DFT results

Cu2SiTi in P4/mmm, no. 123 by SevenNet-l3i5 (machine-learned potential) -> softest optical mode frequency at q = 0 (negative if unstable) 72.72 cm^-1
CdSnTe4Zn2 in I-4, no. 82 by DFT (PBEsol) -> softest optical mode frequency at q = 0 (negative if unstable) 25.13 cm^-1, ⟨ε∞⟩ 10.74, isotropically averaged refractive index n(λ → ∞) 3.277
BiNbO4 in C2/c, no. 15, +2% biaxial strain in the (001) plane, other dimensions held by LC-ωPBE -> softest optical mode frequency at q = 0 (negative if unstable) -73.88 cm^-1
AgBrCl3Ga in P1, no. 1, +2% uniaxial strain along [100] by PET-OMAD-S (machine-learned potential) -> softest optical mode frequency at q = 0 (negative if unstable) 27.71 cm^-1
trigonal BaSi2 in P-3m1, +2.4% uniaxial strain along [0001], other dimensions held by PET-OMat-S (machine-learned potential) -> softest optical mode frequency at q = 0 (negative if unstable) 142.2 cm^-1
SSeTl in P21/c, no. 14 by DFT (r2SCAN) -> softest optical mode frequency at q = 0 (negative if unstable) 27.52 cm^-1
Ti3Mo3Ge2Si in P-62m, +2% uniaxial strain along [0001], other dimensions held by hybrid DFT (HSE06) -> softest optical mode frequency at q = 0 (negative if unstable) 104.5 cm^-1
Hg2Cd4S3Se3 in P3m1 by Stillinger-Weber (force field) -> softest optical mode frequency at q = 0 (negative if unstable) 31.29 cm^-1
GeNi2PrSi in Cmcm, no. 63 by PET-OMat-S (machine-learned potential) (remark: not the ground state) -> softest optical mode frequency at q = 0 (negative if unstable) 81.92 cm^-1
A15 Ta3Au in Pm-3n, -0.5% biaxial strain in the (001) plane by MACE-MPA-0 (machine-learned potential) -> softest optical mode frequency at q = 0 (negative if unstable) 52.76 cm^-1
CaMn2O8 in P-3m1, no. 164 by rVV10 -> softest optical mode frequency at q = 0 (negative if unstable) 51.90 cm^-1
AsGa7N2P4 in R3m, no. 160 by MACE-MPA-0 (machine-learned potential) -> softest optical mode frequency at q = 0 (negative if unstable) 39.83 cm^-1